First-principles data

detailed balance with unit sticking on rev-vdW-DF2 predicts that Al(N(CH3)2)2(Me-amd) adsorbed on Al/Cu-terminated η2-CuAl(001) (axes b < c < a) (Me-amd: N,N'-dimethylacetamidinate) (remark: this method missed its lab check on binding energies) has a desorption rate constant at 200 °C, log10(k/s⁻¹) of -8.4, a desorption rate constant at 300 °C, log10(k/s⁻¹) of -3.0 and a desorption rate constant at 400 °C, log10(k/s⁻¹) of 0.8.
detailed balance with unit sticking on rev-vdW-DF2 gives Ir(EtCp)(cod) adsorbed on Ir(100) (cod: 1,5-cyclooctadiene) (remark: this method missed its lab check on binding energies) a desorption rate constant at 200 °C, log10(k/s⁻¹) of -0.9, a desorption rate constant at 300 °C, log10(k/s⁻¹) of 2.5 and a desorption rate constant at 400 °C, log10(k/s⁻¹) of 4.7.
detailed balance with unit sticking on r2SCAN+rVV10//rev-vdW-DF2 predicts that HCN on the Al-terminated (100) surface of NiAl (remark: the same calculation in rev-vdW-DF2 missed its lab check on binding energies) has a desorption rate constant at 200 °C, log10(k/s⁻¹) of -9.7, a desorption rate constant at 300 °C, log10(k/s⁻¹) of -5.0 and a desorption rate constant at 400 °C, log10(k/s⁻¹) of -1.7.
detailed balance with unit sticking on rev-vdW-DF2 predicts that Al(CH3CH(CH2)CH3)F2 adsorbed on Al/Ru-terminated RuAl(110) (remark: this method missed its lab check on binding energies) has a desorption rate constant at 200 °C, log10(k/s⁻¹) of -2.3, a desorption rate constant at 300 °C, log10(k/s⁻¹) of 1.2 and a desorption rate constant at 400 °C, log10(k/s⁻¹) of 3.6.